Calculated properties

When P₄O₇Se in No. 2 is calculated with r2SCAN+D4, the elastic shear modulus is 7 GPa and the Young's modulus (Y) is 18 GPa.
We ran r2SCAN+rVV10 on SnCdCu₂TeSe₃ in No. 8 and found that its elastic shear modulus is 21 GPa and its Young's modulus (Y) is 56.2 GPa.
When CuP4Se4I in Cmce is calculated with r2SCAN+rVV10, the elastic shear modulus is 12 GPa and the Young's modulus (Y) is 27 GPa.
We ran r2SCAN+U on Li2Cr4Si4O13 in P-1 and found that its elastic shear modulus is 40 GPa and its Young's modulus (Y) is 102 GPa.